Computed values

Within PBEsol, Ru3Si2Y (P6/mmm) (under biaxial strain of -1% in the (11-20) plane) is found to have a lattice constant a of 5.462 angstrom, a cell length c of 3.577 angstrom, a density of 7.977 g/cc, a nearest-neighbor distance averaged over all atoms of 2.511 angstrom, a distance from yttrium to the closest atom in its first coordination shell of 3.131 angstrom and a first-shell Y bond distance (max.) of 3.577 angstrom.

In3AlAs4 (Amm2) was studied in PBE, where its density equals 4.976 g/cc, its nearest-neighbor distance averaged over all atoms equals 2.581 angstrom, its lattice constant a equals 4.291 angstrom, its unit-cell edge length b equals 8.592 angstrom, its cell length c equals 12.15 angstrom and its average nearest-neighbor distance at the 4-coordinate As site equals 2.631 angstrom.

Within PBEsol, CaF4Pb (R-3m) (under biaxial strain of +1% in the (0001) plane) is found to have a wavenumber of the lowest-lying optical phonon at the Brillouin zone centre (negative if imaginary) of 85.03 cm^-1, an average electronic part of the relative permittivity of 2.885, a directionally averaged long-wavelength refractive index of 1.698 and a birefringence (ne − no) of -0.003.

Within GFN1-xTB (tight binding), Mo4S3Se4Te (Pm) (-1% uniaxial strain along [010]) (remark: doubtful: it relaxed to a cell whose proportions differ from the given one's by over 8%) is found to have a strain energy per atom of 0.819 meV per atom and a uniaxial stress (+ tensile, − compressive) of -1.367 GPa.

Within PBEsol, SnSiC2 (P3m1) is found to have a lattice constant a of 3.324 angstrom, a cell length c of 16.39 angstrom, a density of 5.426 g/cc and a nearest-neighbor distance averaged over all atoms of 1.964 angstrom.

BrCl3K4 (R-3m) (under biaxial strain of +3% in the (0001) plane) was studied in PBE+D3, where its CBM effective mass equals 0.44 m0.

HfMn2O6Ti (R3) (under biaxial strain of -0.5% in the (0001) plane) was studied in LDA, where its highest spin magnetic moment among all atomic sites equals 4.011 μ_B, its strain energy per atom equals 0.518 meV per atom and its direction-averaged in-plane stress σip (positive for tension) equals -1.347 GPa.

Ga2Li (Fm-3m) was studied in PBE, where its volume equals 17.9 Å3/atom.